Simulation summary

tetragonal GaAl<sub>6</sub>BN<sub>8</sub> [P-4m2] by GGA-PBEsol (remark: without LO-TO splitting) -> maximum zone-center phonon frequency (no LO-TO splitting) 818 1/cm
rhombohedral Ba<sub>2</sub>OsBiO<sub>6</sub> [R-3], -0.75% [1-100] uniaxial strain by MACE-MPA-0 (machine-learned potential) (remark: not the ground state; doubtful: the cells may differ in a second way, such as a distortion that only some of them made, so their differences needn't come from the stated change) -> E(ε) − E(0) 0.327 meV/atom, σ<sub>uniaxial</sub> (tensile > 0) 0.845 GPa